amorphous SiO$_{2}$ with 4.1 OH/nm², reaction O-[C4H12NSi]* + AlMe3 → O-AlMe2* + [C4H12NSi]Me (AlMe3 = trimethylaluminium) at a full inhibitor layer of bis(dimethylamino)dimethylsilane (bound by SiMe2(NMe2)2 + H* → SiC4H12N* + C2H7N; 2.1 per nm²), 1.45 nm² cell by r2SCAN+rVV10 (remark: one patch of a glass that a learned potential made; the slab has a lower form) -> net Bader charge of the reacting O atom at the TS -1.67 e, net Bader charge of the reacting Si atom at the TS 3.03 e, net Bader charge of the reacting Al atom at the TS 2.41 e, net Bader charge of the reacting C atom at the TS -0.78 e